LiSrAs (space group P63/mmc); hybrid DFT (HSE06); onset of strong absorption (10 per μm) 2.905 eV; reflectance at 589 nm 27.78 %; refractive index at 589 nm 3.226; extinction coefficient at 589 nm 0.096; refractive index at 193 nm 1.742; extinction coefficient at 193 nm 1.672